F interstitial at the Ti(0001)/4H-SiC(0001) interface, incorporated dose: 0.76x10^14 at/cm2
functional: r²SCAN
remark: an idealized interface; this method failed its lab check on Si and Ge
ΔΦBn (doped − undoped): 0.01 eV

P63mc CdS(10-10) on I4/mmm SnF4(001)
functional: r2SCAN+rVV10
work of separation W_sep: 0.24 J/m2
minimum interfacial distance: 2.99 angstrom
interfacial dipole: -0.74 eV

VSn2/3C-SiC(110) interface
functional: r²SCAN
interfacial energy σ: 2.33 J/m2

SiC(110) (zinc blende type) with a Cu(111) overlayer
functional: r2SCAN+rVV10
metal–substrate distance: 1.86 angstrom

Lu2WO6(001) with a WN(0001) overlayer
functional: r2SCAN+rVV10 with HSE06 band edges
remark: this method failed a lab check: a barrier's change between two metals on one substrate
n-SBH: 0.99 eV
p-SBH: 3.75 eV

ErZn12/Cd2SeTe(110) interface
functional: r2SCAN with HSE06 band edges
remark: this method failed its lab check; 4f levels left out
n-SBH: -0.16 eV
p-SBH: 1.26 eV

TaV2/ZnO(000-1) interface
functional: r²SCAN
interfacial energy σ: -1.87 J/m2

NaCl(100)/NaTmS2(10-14) heterostructure
functional: r2SCAN+rVV10 with HSE06 band edges
remark: 4f levels left out
ΔEv (NaCl relative to NaTmS2): -2.60 eV
ΔEc (NaCl relative to NaTmS2): 0.91 eV

P2/c Lu2WO6(101) on Cmc21 Si2N2O(110)
functional: r2SCAN+rVV10
work of separation W_sep: 2.50 J/m2
minimum interfacial distance: 1.64 angstrom
interfacial dipole: -0.81 eV

Al0.5Ga0.5As0.625Sb0.375/In0.25Ga0.75As on In0.5625Al0.4375P(001)
functional: HSE06 + spin-orbit coupling
ΔEc (In0.25Ga0.75As relative to Al0.5Ga0.5As0.625Sb0.375): -0.643 eV
ΔEv (Al0.5Ga0.5As0.625Sb0.375 relative to In0.25Ga0.75As): 0.179 eV
computed band gap Eg of Al0.5Ga0.5As0.625Sb0.375: 1.381 eV
computed band gap Eg of In0.25Ga0.75As: 0.917 eV

β-Al0.75In0.25GaO3/β-Al0.5Ga1.5O3 on β-Al0.75Ga1.25O3(001)
functional: a dielectric-dependent hybrid + spin-orbit coupling
ΔEc (β-Al0.5Ga1.5O3 relative to β-Al0.75In0.25GaO3): 0.017 eV
computed band gap Eg of β-Al0.75In0.25GaO3: 5.610 eV
computed band gap Eg of β-Al0.5Ga1.5O3: 5.611 eV

P-4m2 AlInAs2(100) [zincblende (110)] on Immm Sr2PdO3(001)
functional: r2SCAN+rVV10
work of separation W_sep: 0.81 J/m2
minimum interfacial distance: 1.80 angstrom
interfacial dipole: 2.79 eV

V/InP(100) interface
functional: r2SCAN with HSE06 band edges
remark: this method failed a lab check: a barrier's change between two contacts on one III–V crystal; this method failed a lab check: a barrier's change between two nitrides or other such compounds on Si or Ge
n-SBH: 0.47 eV
p-SBH: 0.87 eV

Nb3B2(100) on a Cr(110) substrate
functional: r2SCAN+rVV10
work of separation W_sep: 4.33 J/m2
minimum interfacial distance: 2.10 angstrom
contact potential Vc: -0.24 eV

WN(10-10) on a ZnCl2(010) substrate
functional: r2SCAN+rVV10
minimum interfacial distance: 2.05 angstrom
interfacial dipole: -1.26 eV

WB2 on Si(111)
functional: r2SCAN with HSE06 band edges
remark: this method failed its lab check
n-SBH: 0.62 eV
p-SBH: 0.50 eV

Pm-3m LaZn(110) on Im-3m Mo(110)
functional: r2SCAN+rVV10
work of separation W_sep: 3.06 J/m2
minimum interfacial distance: 2.65 angstrom
contact potential Vc: -1.47 eV

MgMoN2(0001)/Ba2TiSi2O8(100) heterostructure
functional: r2SCAN+rVV10 with HSE06 band edges
ΔEv (MgMoN2 relative to Ba2TiSi2O8): 4.31 eV
ΔEc (MgMoN2 relative to Ba2TiSi2O8): -0.27 eV

Fm-3m DyH2(111) on P63mc AlN(10-10)
functional: r2SCAN+rVV10
minimum interfacial distance: 1.66 angstrom
interfacial dipole: 0.03 eV

Ba3TiS5(001) on a RbMnF3(100) substrate
functional: r2SCAN+rVV10
work of separation W_sep: 0.73 J/m2
minimum interfacial distance: 2.28 angstrom
interfacial dipole: 0.30 eV

YCo5(0001) on a MgTiO3(0001) substrate
functional: r2SCAN+rVV10
remark: this method failed a lab check: work of separation
work of separation W_sep: 1.79 J/m2

AlInP2(100) [zincblende (110)] on an Au2O3(110) substrate
functional: r2SCAN+rVV10
minimum interfacial distance: 1.60 angstrom

a-HfO2 with a crystalline HfN metal gate, with 7 interfacial O atoms per nm²
functional: r²SCAN
remark: a learned potential made the glass
vacuum WF of the gate electrode with the dielectric removed: 5.377 eV

MoSi2N4 monolayer supported on Cu(110)
functional: r2SCAN+rVV10
unrelaxed work of adhesion: 0.533 J/m2
interlayer spacing at the contact: 2.488 angstrom
work function Φ of the contact: 4.493 eV
vacuum-level shift ΔE_vac upon sheet adsorption: -0.988 eV

CaZrO3/LaSc0.75Al0.25O3, pseudomorphic on LaSc0.75Al0.25O3(001)
functional: a dielectric-dependent hybrid + spin-orbit coupling
remark: this method failed a lab check: barrier for electrons
ΔEc (LaSc0.75Al0.25O3 relative to CaZrO3): 0.639 eV

PtTe2 monolayer supported on TiTe2
functional: r2SCAN+rVV10
unrelaxed work of adhesion: 0.277 J/m2
interlayer spacing at the contact: 3.556 angstrom
work function Φ of the contact: 5.032 eV
vacuum-level shift ΔE_vac upon sheet adsorption: -0.289 eV

monoclinic Al2O3(100) on a RuAl(110) substrate
functional: r2SCAN+rVV10
remark: an idealized interface; this method failed its lab check
clamped-ion inverse interface capacitance: 0.4 m²/F
EOT adder in the frozen-ion approximation: 0.1 angstrom

AgInSe2(110)/ZnTe(110) heterostructure
functional: r2SCAN+rVV10 with HSE06 band edges
remark: not checked against measurements
ΔEv (AgInSe2 relative to ZnTe): -0.36 eV
ΔEc (AgInSe2 relative to ZnTe): -1.51 eV

NiSi(010)/Si(001) interface with Er substituted for Ni, incorporated dose: 1.69x10^14 at/cm2
functional: HSE06
remark: another sort of site lies lower; a coarse k-mesh; a lone dopant may differ; an idealized interface; the same calculation in r2SCAN failed its lab check
ΔΦBn (doped − undoped): -0.23 eV

TiSe2(0001) on an YB4(100) substrate
functional: r2SCAN+rVV10
work of separation W_sep: 1.29 J/m2
minimum interfacial distance: 2.01 angstrom
contact potential Vc: 1.71 eV

TmTl(100) on an AlInP2(001) [zincblende (100)] substrate
functional: r2SCAN+rVV10
minimum interfacial distance: 2.68 angstrom
interfacial dipole: -0.41 eV

vertical MoTeSe/HfS2 heterostructure of monolayers
functional: r2SCAN+rVV10
E_bind: 15.72 meV Å⁻²
d_int: 3.366 angstrom
interfacial dipole: -0.059 eV